Calculated properties

ordered Mg₀.₁₂₅Cd₀.₂₅Zn₀.₆₂₅O in Pm, monoclinic, neutral vacant Zn site (site 3 of 5), 32-atom host supercell, chemical potentials taken from the elemental phases by r2SCAN meta-GGA => defect formation energy 6.35 eV
La2Rh4Ge3Si in P-4m2, Au substituting for Rh (site 1 of 3), 1 in 16 by HSE06 hybrid DFT => substitution energy 1.53 eV
Li4BaBi2 in R-3m by PET-OMat-S (machine-learned potential) => bulk modulus 25 GPa
NbLaSr₂N₄ in Pmn2₁, orthorhombic by r2SCAN meta-GGA => lattice constant a 7.768 Å, lattice constant b 7.111 Å, lattice constant c 5.642 Å